First-principles data

r²SCAN+D3(BJ)-ATM+SOC predicts that Sb substituting for Te (next to 1 Be and 3 Zn) in Be2HgZnTe4 in P3m1 (1 in 16) (remark: doubtful: it includes the strain energy of another functional's geometry) has a substitution energy of 1.2 eV. DFT-r2SCAN gives Hf_Ti in Pd₂Ti in I4/mmm (1 in every 9 substituted) a substitution energy of -0.5 eV.